Computed values

formula, symmetry, case, method, remark, result
a C vacancy near the interface of SiO2 on the polar faces of 4H-SiC (model 3), -, "3.8 Å into the 4H-SiC from interface 1, the Si face, (0001), of 4H-SiC against SiO2, at a site bonded to 4 Si", HSE, one site in one model; this method missed its lab check, vertical level above valence band of 4H-SiC (charge +2 to +1) 1.78 eV; relaxation energy after the vertical transition (charge +2 to +1) 0.51 eV; vertical level above valence band of 4H-SiC (charge +1 to +2) 0.64 eV; relaxation energy after the vertical transition (charge +1 to +2) 0.63 eV; mass-weighted displacement ΔQ between the charge states (+2/+1) 2.2 amu^½ Å
adsorbed silver cluster of 3 atoms on clean RuAl(110), -, "most favorable adsorption geometry found, cluster unreacted with the surface", r2SCAN+rVV10, this method missed its lab check; the program warned about an electronic state; the slab's magnetism may be an artefact, binding energy per atom against isolated adatoms (positive if bound) 0.20 eV; energy to detach one atom as an isolated adatom 0.32 eV; energy per atom relative to the bulk metal 0.19 eV; binding energy per atom against free atoms (positive if bound) 2.98 eV
bare Ag(111) substrate, -, "ordered monolayer of the carboxylic acid C12H24O2 (R-COOH → RCOO* + ½ H2, R = undecyl), packing density 3.97 molecules/nm², 2 per supercell", r2SCAN+rVV10 on rev-vdW-DF2 geometries, this kind of calculation missed its lab check; such changes were mostly too negative, change in work function on coating -0.02 eV
"amorphous mixed oxide of indium, gallium and zinc in the atomic proportions 3:2:1", -, "Ga atom (bonded to 4 O; 3.92 Å from the defect) at interstitial H (charge -1; as a hydroxyl; nearest metals Ga at 2.3 Å, Ga at 2.6 Å, Zn at 2.6 Å, Ga at 2.7 Å and In at 2.9 Å)", r²SCAN, "such values missed their lab check; a learned potential made the glass; it may ionize in a larger cell; metals trap two of the electrons, and in HSE06 such forms are almost never as stable as charge +1", quadrupole coupling C_Q of ⁷¹Ga -20.8 MHz; field-gradient asymmetry η 0.19
amorphous ternary oxide containing indium and zinc in a mole ratio of 2 to 1, -, "O atom (bonded to 3 In and 1 Zn at 2.05 to 2.36 Å), defect-free, melt-quenched sample 5", r2SCAN with semicore states, such values missed their lab check; a learned potential made the glass, quadrupole coupling C_Q of ¹⁷O -2.18 MHz
"aluminum-doped Hf₀.₇₅Zr₀.₂₅O₂, monoclinic P21/c polymorph, 6.25% cation-site substitution, 1.56% of O sites vacant as compensation", -, "no applied stress, one SQS realization with cell contents Hf₂₃Zr₇Al₂O₆₃", r2SCAN+rVV10, -, mean static permittivity (at fixed strain) 17.4; lowest principal static permittivity (at fixed strain) 14.7; middle principal static permittivity (at fixed strain) 18.0; highest principal static permittivity (at fixed strain) 19.7
GeS₂ in the amorphous state, -, "reaction S-S + HBr → S-Br + H-S of one molecule with one S-S bond, single S–S bond (2.05 Å) chosen for a low TS energy, attacked S with 1 S and 1 Ge neighbours, leaving S with 1 S and 1 Ge neighbours at an angle of 101° to the bond", transition-state theory on r2SCAN+rVV10, not checked against measurements; a learned potential made the glass; other bonds change too; the highest of 2 saddles; no tunnelling or back reaction, "log10 of the prefactor in s⁻¹ (including the zero-point term, 900 °C) 13.1"
"GaEt3 adsorbed on Ge(100)-(2×1), with one Cl on each dimer atom", -, "coverage 0.78 per nm², reacted: split into GaC4H10Cl (with Cl from the surface, on Cl) and C2H5 (on Ge), 1 Ga-C bond opened", RPBE-D3//r2SCAN+rVV10, not checked against measurements; other products may be lower, reactive adsorption energy from the gas (negative if exothermic) -1.24 eV
wurtzite AlN, #186, "B–Li complex (BAl–LiAl), charge -1, C1 symmetry, local vibrational mode: the only one found about its light atoms, mostly of atoms other than the defect's B and Li, in a phonon gap", HSE06 at r2SCAN's lattice, "its lab check passed, but had no case like this; further local modes may be missing", harmonic wavenumber 595 cm-1
a 4-atom In cluster on Rh(111), -, unreacted with the surface, RPBE, the same calculation in r2SCAN+rVV10 missed its lab check, energy of the heaped or upright form less the flat-lying form 0.93 eV
ZrC, #225, "vacancy-mediated Au diffusion, occupying the Zr lattice site, associated with a missing Zr atom", r²SCAN, not checked against measurements; an upper bound; a lower path may be missing; activation energies built on it missed their lab check, migration barrier (in all three dimensions) 5.49 eV; top of the highest hop in which the guest moves (above the lowest guest-vacancy pair) 4.31 eV
monoclinic HfO₂, #14, "Si–Zr complex (SiHf–ZrHf), charge +1, spin 1/2, about C1 symmetry, nucleus: Hf with 7 O at 2.02 to 2.27 Å, 2.15 Å from the atom with the most spin", DD-PBE0 on HSE06 geometries, the isotropic part lacks core polarization, isotropic ¹⁷⁷Hf hyperfine coupling a -7.83 MHz; axial ¹⁷⁷Hf hyperfine coupling b (A∥ = a + 2b) 0.69 MHz
polar Pca2₁ phase of HfO₂ with 9.38 cat.% Ga and 9.38 cat.% V, -, "no applied stress, random alloy modelled by one Hf₂₆Ga₃V₃O₆₄ SQS, single-domain, axis convention: 1 the longest axis, 3 parallel to P on the fluorite-referenced branch", r²SCAN, not checked against measurements, elastic constant C11 79 GPa; elastic constant C22 342 GPa; elastic constant C33 344 GPa; elastic constant C23 119 GPa; elastic constant C13 17 GPa; elastic constant C12 58 GPa
Ru at the Mo(110)/TiN(111) coincidence interface with N-terminated TiN, -, "1 solute per 0.98 nm², 14:13 surface unit cell match, twist angle 0.8°, TiN strain 0.2% and -2.7%", r²SCAN, "not checked against measurements; an idealized interface, with no sites tried inside the TiN", segregation energy from a substitutional site in bulk Mo (negative if bound) (most stable site) -0.61 eV
hydroxyl-terminated hexagonal La₂O₃(0001) with a surface OH density of 10.0 nm⁻², -, "Al atom (in AlCl; bonded to Cl, and to 3 O of the surface) of the adsorbed product of the step O-H* + O-AlMeCl* → (O)2AlCl* + CH4 (earlier: AlMe2Cl monomer binds at O-H and loses Me as CH4), surface concentration Γ = 0.83 nm⁻²", PBEsol ΔSCF on r2SCAN+rVV10 geometries, "its lab check passed, but had no case like this; one of several forms of this termination; the surface is metastable, as it has a lower form; its calibration, in a metal, may not carry over; the product may have lower forms; a little less sure, as it converged slowly", "core-level Al 2p3/2 binding energy (from the vacuum level of the adsorbate-free surface, calibrated to one measured line) 76.54 eV"
the aqueous cleavage of the Si-Br bond of SiH3-Br by water (helped by HF), -, "3 further explicit waters, etchant at 1 mol/L, associative path", PBE0-D3(BJ)/SMD//B3LYP-D4, "this method missed its lab check; another of the molecules may react from a side branch more easily; another path, with a much lower barrier, may be taken instead; rough, as its top isn't a saddle", "Gibbs energy barrier at 25 °C (largest rise from the reactants or any minimum reached first) 29.5 kJ/mol; log10 of the Eyring rate per bond in s⁻¹ (25 °C, 1 mol/L of etchant) 7.6"